SrLaO4 (space group C2/m), C2/m order with 54% unlike pairs / DFT-r2SCAN / V/N: 16.1 Å³ per atom
Y3ScO6 (space group R-3), +2.25% (10-10) biaxial strain / DFT-r2SCAN / V/N: 14.5 Å³ per atom